Simulation summary

- germanium (C2/m, monoclinic): r²SCAN lowest optical-branch frequency at the BZ center (negative for an imaginary mode) 58.31 1/cm, average κL at room temperature 23.36 W/(m·K), orientation-averaged phonon thermal conductivity at room temperature for isotopically pure material 25.47 W/(m·K) [experiment: Ge (diamond, Fd-3m): thermal conductivity 60.2 W/(m K) (300 K)]
- Li2Au2SnPbO4 (C2, monoclinic): r²SCAN lowest optical-branch frequency at the BZ center (negative for an imaginary mode) -25.27 1/cm, average ε∞ 6.560, directionally averaged long-wavelength refractive index 2.561